Computed values

We ran DFT-PBEsol on orthorhombic In4PAs3 (Amm2, no. 38) and found that its shear modulus (Hill average) is 27.10 GPa, its Young's modulus (Hill average) is 70.36 GPa, its Poisson's ratio (Hill average) is 0.298, its Vickers hardness (empirical estimate) is 4.093 GPa, its longitudinal speed of sound in a polycrystal is 4.177 km/s and its transverse speed of sound in a polycrystal is 2.240 km/s.
We ran MACE-MPA-0+D3(BJ) (machine-learned potential) on triclinic Ga2Ge4O11 (P-1, no. 2) and found that its shear modulus (Hill average) is 27.63 GPa, its Young's modulus (Hill average) is 67.56 GPa and its Poisson's ratio (Hill average) is 0.223.